DFT results

When a freestanding (111)-oriented Hf0.5Zr0.5O2 thin film 8 cation layers thick, cut from the ferroelectric orthorhombic Pca2_1 phase (polar axis c, Hf and Zr in alternate planes, in-plane lattice relaxed, with areas as cut, bare) is calculated with one-shot HSE06 on r2SCAN+rVV10 orbitals and geometries (remark: this method missed its lab check; the k-mesh can miss a band edge), the ionisation energy I from bulk E_v at the surface with positive bound charge is 6.39 eV and the ionisation energy from the bulk band edge (polarisation's negative face) is 9.68 eV.
When a freestanding (111)-oriented ZrO2 thin film 5 cation layers thick, cut from the ferroelectric orthorhombic Pca2_1 phase (polar axis c, with 3 H2O taken up on each face per 46 Å² cell) is calculated with r2SCAN+rVV10 (remark: the same calculation in HSE06 missed its lab check; sensitive to the arrangement of H; the k-mesh can miss a band edge), the ionisation energy I from bulk E_v at the surface with positive bound charge is 5.73 eV and the ionisation energy from the bulk band edge (polarisation's negative face) is 7.46 eV.
We ran r2SCAN+rVV10 on a free-standing (111) film of 3 cation layers cut from polar orthorhombic (Pca21) HfO2 (polar axis c, with 4 H2O taken up on each face and 1 × (H⁺ taken off on the positive face and H⁺ added on the negative face) per 45 Å² cell) (remark: the same calculation in HSE06 missed its lab check; some molecules are loosely bound and turn easily; sensitive to the arrangement of H; the k-mesh can miss a band edge) and found that its ionisation energy I from bulk E_v at the surface with positive bound charge is 6.19 eV and its ionisation energy from the bulk band edge (polarisation's negative face) is 5.32 eV.